Simulation summary

The recoil ejection of Mo from the surface of initially adsorbate-free Mo(100) slab with S added at an areal density of 2.5 nm⁻² (Mo kicked along the outward surface normal with 7.046 eV, bonded by 9 Mo-Mo and 1 Mo-S bonds, 0.98 Å beneath the topmost atom, 0.79 nm² supercell, T = 0 K, single trajectory) was studied in r²SCAN molecular dynamics, where its gain in potential energy (at 15.13 fs) equals 1.18 eV, its gain in potential energy (at 31.7 fs) equals 2.48 eV, its gain in potential energy (at 47.5 fs) equals 3.43 eV, its gain in potential energy (at 69.68 fs) equals 4.43 eV, its gain in potential energy (at 95.03 fs) equals 5.15 eV and its gain in potential energy (at 124.76 fs) equals 5.61 eV. an extra Sn atom in amorphous SiO2 with one OH group to six Si (charge 0, mean over cells' lowest sites) was studied in DD-PBE0 on r²SCAN geometries (remark: not checked against measurements; the glass is a bond-switching model), where its solution energy (against a free Sn atom) equals -1.72 eV. The (H(i)–Y(Hf)) defect complex in polar orthorhombic hafnium(IV) oxide [Pca21, no. 29] (most stable geometry for each charge state) was studied in r2SCAN (remark: the supercell may bias an open shell's anisotropy; not checked against measurements), where its slope of the formation energy with tensile biaxial strain in the (001) plane (charge +1, Fermi level at the valence band top) equals -143 meV/% and its slope of the formation energy with tensile strain under uniaxial stress along [100] (charge +1, Fermi level at the valence band top) equals -23 meV/%. Within HSE06//r²SCAN+rVV10, the reaction HF(g) → HF(surface, split or whole) on fluorinated anatase-phase TiO2(001) with 4.7 nm⁻² terminal F, after adsorbing 6.2 nm⁻² of HF (1.28 nm² supercell) (remark: not checked against measurements; a rebuilt layer, which a real surface needn't reach) is found to have a mean reaction energy (from zero up to this coverage) of -0.95 eV and a mean reaction energy (from 4.7 per nm² up to this coverage) of -0.80 eV. one V atom on free-standing monolayer 1H-WS2 with O in place of one S of the upper face was studied in HSE06+rVV10 on r²SCAN+rVV10 geometries (remark: not checked against measurements; assumes that the spin changes freely), where its barrier to pass through the sheet from where it lands (from above) equals 3.96 eV and its barrier to pass through the sheet from where it lands (from below) equals 3.43 eV. The V_Mo–S complex in cubic trimolybdenum silicide (Mo3Si) [Pm-3n, no. 223] was studied in r2SCAN (remark: not checked against measurements), where its log10 of the vacancies per host atom needed to trap half of the S (100 °C) equals -78.1, its log10 of the vacancies per host atom needed to trap half of the S (400 °C) equals -43.4 and its log10 of the vacancies per host atom needed to trap half of the S (800 °C) equals -27.3. Within LAK on r²SCAN geometries, an O atom (bonded to 3 In and 1 Ga; 3.25 Å from the defect) at an O vacancy (charge +2; the missing O was bonded to 3 In; nearest metals In at 1.8 Å, In at 2.1 Å, In at 2.5 Å, In at 3.3 Å and Ga at 3.3 Å) in amorphous In-Ga mixed oxide with a molar In-to-Ga ratio of 2:1 (remark: such values missed their lab check; a learned potential made the glass; includes a lasting rearrangement of the glass) is found to have a quadrupole coupling C_Q of ¹⁷O of -1.75 MHz. The reaction Al* + 3 F* + 2 CF3COOH(g) → Al vacancy + AlF(CF3COO)2(g) + 2 HF(g) at a top Al atom (originally bonded to 3 F and 3 O) on F-terminated α-Al2O3(0001) (10.2 F/nm²) (on a reconstructed surface, cell area 1.37 nm²) was studied in ωB97M-V//r²SCAN+rVV10 (remark: r2SCAN+rVV10 missed its lab check on which materials etch; the surface has many rebuilt forms, and lower ones may exist), where its overall reaction energy per atom removed equals 4.60 eV. Within r²SCAN ΔSCF on r²SCAN+rVV10 geometries, an O atom (in Cl2HO3Si; bonded to 2 O) of the adsorbed product of the step O-SiHCl2* + O3 → O-SiCl2(OOOH)* (earlier: SiHCl3 binds at O-H and loses Cl as HCl) on hydroxylated α-cristobalite SiO2(101) (single silanols, 4.9 OH/nm²) (adsorbate coverage of 0.61 per nm²) (remark: its lab check passed, but had no case like this; the product may have lower forms) is found to have an initial-state part of the O 1s shift (relative to the substrate's own line) of 3.40 eV. cubic ruthenium monosilicide (RuSi) [Pm-3m, no. 221] (compressive loading in the [111] direction, uniaxial stress state) was studied in PBEsol (remark: past the first instability in r2SCAN), where its true compressive stress (at 12% compressive strain) equals 75.6 GPa, its true compressive stress (at 14% compressive strain) equals 101.7 GPa, its true compressive stress (at 16% compressive strain) equals 132.6 GPa, its true compressive stress (at 18% compressive strain) equals 168.7 GPa, its true compressive stress (at 20% compressive strain) equals 209.9 GPa and its true compressive stress (at 22% compressive strain) equals 255.2 GPa. Within DD-RSH-CAM, a Fe(Pb) center in tetragonal lead(II) titanate [P4mm, no. 99] (remark: this method missed its lab check on levels) is found to have an emission width at 300 K (electron capture at charge +1) of 0.64 eV. a single Al adatom at a B step (with a triangular microfacet), with Cu in every second site of its edge, of Al(111) was studied in r²SCAN+rVV10 (remark: this method missed its lab check on barriers; the added element's arrangement is assumed), where its hopping barrier on the upper terrace equals 0.157 eV, its hopping barrier along the step's foot equals 0.460 eV, its barrier for descending the step by a hop, from its upper edge equals 0.256 eV, its Ehrlich-Schwoebel barrier by a hop (descent saddle less terrace saddle) equals 0.170 eV, its barrier for descending the step by exchange, from its upper edge equals 0.256 eV and its Ehrlich-Schwoebel barrier by exchange (descent saddle less terrace saddle) equals 0.170 eV. Within rev-vdW-DF2, the band of the symmetric Ru-C stretch of CH3 bonded to three Ru (one mode per cell) at the reacting site after the step GaMe3 → GaMe2* + Me* on clean Ru(0001) surface (1.0 nm² surface cell) (remark: such values missed their lab check in r2SCAN+rVV10; the product may have lower forms) is found to have a harmonic wavenumber of 381 cm-1. Within rev-vdW-DF2, the band of the O-H stretch of weakly hydrogen-bonded OH bonded to Ge (2 modes per cell) at the reacting site after the step O-H* + SiMe3(NMe2) → O-SiMe3* + HNMe2 on Ge(100)-(2×1) with 0.5 ML OH and 0.5 ML H (one of each on every dimer, OH all on one side of the row) (1.3 nm² surface cell) (remark: not checked against measurements; the product may have lower forms) is found to have an infrared intensity (per cell, field normal to the surface) of 18 km/mol. the reaction Rh(EtCp)(cod)* → Rh(cyclo[CCH2CH2CHCHCH2CH2CH])(EtCp)* + H* on Rh(100) (cod: 1,5-cyclooctadiene) was studied in RPBE//rev-vdW-DF2 (remark: an adsorbed state has a lower form, perhaps behind a barrier; the path may rise further; only an estimate, as no saddle converged; further bonds break past the saddle; the reactant is unbound in this method, so this means little), where its activation barrier from the adsorbed reactant equals 0.06 eV. Within r²SCAN molecular dynamics, one impact of a neutral 50 eV Ar atom on H/Si(100)-(2×1) (two H per dimer, one on each atom) (incident 75° off normal, on a line 1.98 Å from H 1.4 Å above the top and 1.01 Å from H 1.4 Å above the top, slab at 0 K, depth measured down from the highest host atom, negative above it) (remark: one trajectory, not a mean) is found to have a kinetic energy of the slab (at 0.8 fs) of 0.00 eV, a kinetic energy of the slab (at 5 fs) of 0.00 eV, a kinetic energy of the slab (at 9.2 fs) of 0.01 eV, a kinetic energy of the slab (at 13.4 fs) of 0.03 eV, a kinetic energy of the slab (at 17.6 fs) of 0.07 eV and a kinetic energy of the slab (at 21.8 fs) of 0.09 eV. An Y(Ge) center in argutite (germanium(IV) oxide) (charge 0, spin 1/2, about Cs symmetry, nucleus: O with 3 Ge at 1.88 to 1.93 Å, 2.58 Å from the atom with the most spin, mean of 2 alike) was studied in r²SCAN on HSE06 geometries (remark: in a test radical the isotropic part was over 25% off the all-electron value), where its isotropic ¹⁷O hyperfine coupling a equals -7.51 MHz and its axial ¹⁷O hyperfine coupling b (A∥ = a + 2b) equals -9.00 MHz. gaseous YCl3(py)⁺ (doublet, cation of: trichloro(pyridine)yttrium) was studied in ωB97X-D3(BJ), where its highest Hirshfeld spin population on one Cl atom equals 0.50 and its Hirshfeld spin population on the pyridine ligand equals 0.00. An In atom (bonded to 6 O; 2.80 Å from the defect) at interstitial H (charge -1; as a hydroxyl; nearest metals Zn at 2.4 Å, Zn at 2.6 Å, In at 2.7 Å, In at 2.8 Å and In at 2.8 Å) in amorphous In-Zn mixed oxide with a molar In-to-Zn ratio of 2:1 was studied in r2SCAN (remark: not checked against measurements; a learned potential made the glass; it may ionize in a larger cell; metals trap two of the electrons, and in HSE06 such forms are almost never as stable as charge +1; without the cell's charged background, about 0.2 eV higher per unit of positive charge; with the core hole its sign may differ), where its initial-state In 1s binding-energy shift (relative to its element's mean in the defect-free film) equals 0.41 eV and its initial-state In 1s binding-energy shift (relative to the same atom without the defect) equals 0.24 eV. cleavage of the Si-O bond at Si(CH3)2-O by the HF2⁻ anion in water, low-κ organosilicate ring model Si(CH3)2O(SiH2O)3 (explicit solvation by 3 further H2O, 1 mol dm⁻³ etchant, by an associative mechanism) was studied in PBE0-D3(BJ)/SMD//B3LYP-D4 (remark: this method missed its lab check; in ωB97M-V/SMD it lies below a neighboring minimum, so is no barrier from that side), where its Gibbs energy of the second transition state relative to the separated reactants (Si-O breaks and H transfer, 25 °C) equals 76.0 kJ/mol. cubic aluminium antimonide (AlSb) [F-43m, no. 216] (pure shear stress on the (111) plane in the [11-2] direction) was studied in PBEsol, where its true shear stress (at 21% shear strain) equals 3.13 GPa, its true shear stress (at 24.5% shear strain) equals 3.22 GPa, its true shear stress (at 28% shear strain) equals 3.22 GPa and its true shear stress (at 31.5% shear strain) equals 3.12 GPa. HiPr-amd adsorbed on Al-terminated Ni2Al3(10-11) (HiPr-amd: N,N'-diisopropylacetamidine) was studied in detailed balance with unit sticking on optB88-vdW//rev-vdW-DF2 (remark: the same calculation in rev-vdW-DF2 missed its lab check on binding energies), where its log10 of the desorption rate constant in s⁻¹ (200 °C) equals -4.5, its log10 of the desorption rate constant in s⁻¹ (300 °C) equals -0.1 and its log10 of the desorption rate constant in s⁻¹ (400 °C) equals 2.9. Within HSE06, a W(Al) center in wurtzite aluminium nitride (net spin moment: 2 μB for charge +1, 3 μB for charge 0) (remark: the spin is unsure; such energies were too low in their lab check) is found to have a vertical emission energy if radiative (electron capture at charge +1) of 0.74 eV, a vertical photoionization energy (electron release from charge 0) of 2.69 eV, a vertical emission energy if radiative (hole capture at charge 0) of 2.90 eV and a vertical photoionization energy (hole release from charge +1) of 4.85 eV. An O atom (bonded to 2 In, 1 Ga and 1 Zn at 1.97 to 2.12 Å) in InGaZnO4 quenched into the amorphous state at 3 K ps⁻¹ (undefected host, quenched structure no. 6) was studied in r²SCAN with semicore states (remark: such values missed their lab check; a learned potential made the glass), where its quadrupole coupling C_Q of ¹⁷O equals -1.83 MHz. the surface reaction SiH3N(CH3)2(ads) → SiH2N(CH3)2(ads) + H(ads) on Co/Si-terminated CoSi(100) initially covered with 8.5 Cl adatoms per nm² (supercell area of 1.17 nm²) was studied in RPBE//rev-vdW-DF2 (remark: the surface itself rearranges; the layer rearranges into a higher form than its reference, and a lower one may exist; the reactant is unbound in this method, so this means little), where its activation barrier from the adsorbed reactant equals 1.63 eV. the elementary step Al(C2H5)3F* → Al(C2H5)3* + F* on D0₂₃-type ZrAl3(110) with Al termination was studied in r²SCAN+rVV10//rev-vdW-DF2 (remark: the same calculation in rev-vdW-DF2 missed its lab check; further bonds break past the saddle), where its activation barrier from the adsorbed reactant equals 1.05 eV. A Cd(Sb) center in orthorhombic diantimony triselenide (Wyckoff position 4c, coordinated by 6 Se at an average distance of 2.95 Å) was studied in r²SCAN+rVV10 with HSE06 band edges (remark: this method missed its lab check), where its transition level above valence band (+1/-1) equals 0.31 eV and its transition level below conduction band (+1/-1) equals 1.10 eV. An isolated 0.84 nm thick (11-20) slab of trigonal Pd2Al3 [P-3m1, no. 164] (number of atomic layers: 4, T: 300 K, transport axis: [1-100]) was studied in PBEsol on rescaled r²SCAN geometries (remark: not checked against measurements), where its ballistic conductance per width equals 6.78 G₀/nm, its ballistic conductance per cross-sectional area equals 0.624 ×10¹⁵ S/m², its ratio to the bulk's ballistic conductance per area equals 1.09 and its ratio to the bulk's conductivity (at the same constant relaxation time) equals 0.721. A Cu(Ga) center in wurtzite gallium mononitride [P63mc, no. 186] (charge q = 0, 2S = 2) was studied in PBEsol (remark: its small supercell probably lowers the symmetry; rough, as its electronic state depends on the k-points), where its distance from Cu to N (the 2 nearest N) equals 1.97 Å, its distance from Cu to N (the 3rd nearest N) equals 1.98 Å and its distance from Cu to N (the 4th nearest N) equals 1.99 Å. the gas-phase reaction Al(CH3CH(CH3)O)(CH3)2 + Si(OH)3(Si(OH)3) → Al(CH3CH(CH3)O)(Si(OH)3)(CH3) + Si(OH)3(CH3) (second reactant: a molecular model of an oxygen vacancy, which is an Si-Si bond; surface modeled: silica) was studied in r²SCAN-D4//ωB97X-D3(BJ) (remark: not checked against measurements; the pair has a much lower bound form, so the molecule may stay on the site instead), where its reaction enthalpy at 298 K equals -8.2 kJ/mol. Within LC-ωPBE-D3(BJ)/SMD//B3LYP-D4, the wet-etch step in which aqueous F⁻ breaks the Si-O bond of the SiO2 cluster model Si(OSiH3)(OH)2-OSiH3 (explicit solvation by 2 further H2O, 1 mol dm⁻³ etchant, by an associative mechanism) (remark: this method missed its lab check) is found to have a Gibbs energy barrier at 25 °C (largest rise from the reactants or any minimum reached first) of 61.5 kJ/mol and a log10 of the Eyring rate per bond in s⁻¹ (25 °C, 1 mol/L of etchant) of 2.0. Within HISS, interstitial H in amorphous In2O3 (in cells of 150 atoms) (Δμ = 0 relative to ½H2, EF = CBM, sample 4 with 150 atoms) (remark: a learned potential made the glass; not checked against measurements; includes a lasting rearrangement of the glass) is found to have a formation energy at the most stable site (charge -1, as a hydroxyl beside two trapped electrons) of -0.31 eV.